GFN1-xTB (tight binding) gives orthorhombic Ga$_{5}$AlP$_{6}$ (C222) (+2.4% biaxial strain in the (001) plane, other dimensions held) a total energy per atom referenced to zero strain of 11.79 meV atom⁻¹ and a direction-averaged in-plane stress σ$_{ip}$ (positive for tension) of 3.341 GPa.
PBEsol gives rhombohedral B$_{2}$NP (R3m) (+0.8% uniaxial strain along [0001]) a total energy per atom referenced to zero strain of 0.980 meV atom⁻¹ and an axial stress under uniaxial loading (tensile positive) of 4.603 GPa.